Calculations on CuInSSe (I2₁2₁2₁) with GGA-PBE yield a ΔE_f of -0.5 eV/atom.